Calculated properties

Boltzmann equation in the hybrid HSE06 gives Cu₂SiO₄ (space group I4₁/amd, No. 141) (temperature: 300) (remark: without scattering by spins) a direction-averaged lattice thermal conductivity κ_lat at 300 K from the HSE06 phonon BTE of 19.12 W/(m K), a HSE06 lattice thermal conductivity along the least conductive direction at 300 K of 5.57 W/(m K) and a maximum-to-minimum directional phonon thermal conductivity ratio at 300 K from HSE06 of 4.7.